DFT results

HSE06 (partly with r2SCAN force constants) + T-matrix and Boltzmann transport predicts that an interstitial Fe atom in wurtzite indium(III) nitride (q = +2, S = 4/2, without phonon–carrier scattering, n_def = 1×10²⁰ cm⁻³) (remark: the same calculation in r2SCAN missed its lab check on dopants that give free carriers; the defect's scattering is probably a little low; leaves out scattering by the defect's spin or reorientation) has a mean phonon-defect scattering rate τ⁻¹ at 0.5 THz from the force-constant perturbation V_K alone of 0.011 ns⁻¹, a mean phonon-defect scattering rate τ⁻¹ at 1 THz from the force-constant perturbation V_K alone of 0.24 ns⁻¹, a mean phonon-defect scattering rate τ⁻¹ at 1.5 THz from the force-constant perturbation V_K alone of 1.7 ns⁻¹, a mean phonon-defect scattering rate τ⁻¹ at 2 THz from the force-constant perturbation V_K alone of 9.7 ns⁻¹, a mean phonon-defect scattering rate τ⁻¹ at 3 THz from the force-constant perturbation V_K alone of 84 ns⁻¹ and a mean phonon-defect scattering rate τ⁻¹ at 4 THz from the force-constant perturbation V_K alone of 90 ns⁻¹.
HSE06 ΔSCF on r2SCAN+rVV10 geometries gives a C atom (bonded to 3 H and Si; one of 3 alike) of intact adsorbed SiMe3(OMe) on pristine (1̄11) facet of m-HfO₂ (θ = 0.76 nm⁻²) (remark: not checked against measurements) a C 1s core-level shift referenced to C with 3 H neighbours and one Si neighbour in SiMe3(OMe) vapour of 0.38 eV.
r2SCAN molecular dynamics gives the recoil ejection of Si from the surface of Si₃N₄ (β phase) (101̄0), bare prior to replacing 2 N with 3 O (3.0 per square nanometre) (0 K, 1.32 nm² cell, one trajectory: Si kicked outward along the normal with 21.42 eV, 2 Si-N and 2 Si-O bonds to the surface, 0.88 Å below the topmost atom) an E_kin,⊥ of the Si atom at 4.55 fs of 18.23 eV, an E_kin,⊥ of the Si atom at 9.68 fs of 14.18 eV, an E_kin,⊥ of the Si atom at 14.29 fs of 13.03 eV, an E_kin,⊥ of the Si atom at 20.15 fs of 11.41 eV, an E_kin,⊥ of the Si atom at 26.53 fs of 8.82 eV and an E_kin,⊥ of the Si atom at 32.64 fs of 6.38 eV.
r2SCAN with HSE06 band edges predicts that substitutional P on the Se site in ordered Mg₀.₁₂₅Zn₀.₈₇₅Se in F4̄3m (ordered alloy, 16e site, first shell of 3 Zn and 1 Mg atoms, mean neighbour distance 2.47 Å) (remark: a further charge may be stable; this method missed its lab check) has a most positive stable charge state of 0.00 e and a lowest charge state that is stable of -1 e.
HSE06 gives interstitial Ti diffusion in wurtzite beryllia (path: the lowest for long-range travel within one plane, charge +2) (remark: not checked against measurements) an E_mig of 1.13 eV and a migration volume ΔV_m = ∂E_m/∂P of -0.5 Å3.
r2SCAN+rVV10 predicts that the etch step (*Si)(*SiH)2SiI + HI(g) → (*SiH)2SiI2 + *SiH (HI breaking the Si-Si back bond) on Si(110), with one H on each top Si atom (1.25 nm² cell) has a change in surface-normal dipole per cell at the TS vs. the pre-reaction surface (outward positive) of -0.26 e Å, a Hirshfeld charge on the reacting I atom at the transition state of 0.01 e, a Hirshfeld charge on the reacting H atom at the transition state of -0.03 e and a Δμ_⊥ per cell (initial surface → adsorbed products, outward positive) of -0.11 e Å.
ωB97M-V/C-PCM//B3LYP-D4 gives Ge-H bond breaking of GeH(SiH₃)₂-H, modeling SiGe, by water with the help of NH₃ in aqueous medium (direct mechanism with no adduct intermediate, 3 additional explicit waters, etchant concentration 1 mol/L) (remark: this method missed its lab check; ωB97M-V's barriers for Ge and SiGe are far above those from measured etch rates) a ΔG‡ at 25 °C (maximum rise in G from the reactants or any prior minimum) of 150.6 kJ/mol and a log10 of the Eyring rate constant per bond (s⁻¹) at 25 °C and 1 M etchant of -13.6.
TASK predicts that O interstitial defect in the vicinity of the orthorhombic Hf₀.₅Zr₀.₅O₂(100)/a-SiO₂ interface (0.8 Å from interface 2 on the a-SiO₂ side, q = +2: 1 O + 1 Si neighbours, q = -2: 1 Hf + 2 Si neighbours) (remark: one site in one model; not converged with the cell's size; the same calculation in HSE06 missed its lab check) has an effective correlation energy U (negative for negative-U behavior), charge state -1 of -0.85 eV.
r2SCAN on r2SCAN+rVV10 geometries predicts that a surface Ir atom (bonded to 9 Ir, and to O of the adsorbate; 0.1 Å above the adsorbate-free surface's top heavy atom) beside intact adsorbed SiMe3(OH) on clean Ir(111) (θ = 0.98 nm⁻²) has a Bader charge on Ir in the ground state of 0.13 e and a final-state Bader charge of Ir, including the core-hole charge of -0.03 e.
LDA predicts that a (111) MgO/ZnO superlattice in the rock-salt structure (layers 1 and 1 cation planes thick, unstressed R3̄m cell, pseudo-cubic axes ordered a ≤ b ≤ c, one domain at 0 K, strain held fixed) (remark: not checked against measurements; r2SCAN+rVV10 misses the rise in permittivity seen in real (Be,Mg)O films) has a directionally averaged static relative permittivity ε_r of 15.3, an out-of-plane static relative permittivity of 13.6, a zero-frequency relative permittivity along a of 15.3, a static dielectric constant along b of 15.3 and a static relative permittivity along the c axis of 15.3.
r2SCAN+rVV10 on rescaled r2SCAN geometries predicts that N bound to the Al vacancy in Ni₂Al₃ in P3̄m1 (vacancy-trapped N, energetically preferred among inequivalent Al sites, 4 Al nearest neighbours, plus one Ni atom transferred from its own site to an Al site, vacancy creation counted, N from N₂ gas, extracted Al to the pure element) (remark: not checked against measurements) has a solution energy E_sol excluding zero-point energy of 2.89 eV and an energy of dissolution (r2SCAN ZPVE included) of 2.91 eV.
LDA predicts that the 32-formula-unit anatase TiO₂ cell containing 2 Al_Ti and 1 oxygen vacancy (V_O) (energetically most favorable arrangement found, stress-free cell (C2/m), referred to ideal anatase axes with a ≤ b, mechanically clamped single-domain response at 0 K) (remark: the same calculation in r2SCAN+rVV10 missed its lab check) has a directionally averaged static relative permittivity ε_r of 38.5, a zero-frequency relative permittivity along a of 42.4, a static dielectric constant along b of 48.2 and a static relative permittivity along the c axis of 25.0.